{"compound": "Ca2MnSbO6", "space_group": "P-1", "method": "r2SCAN+U+rVV10", "enthalpy of formation [eV atom⁻¹]": -2.56}
{"compound": "Fe4O5(OH)3", "space_group": "Pm", "method": "r2SCAN+U", "remark": "the magnetic order is undecided", "magnetization M [Bohr magnetons per atom]": 0.00}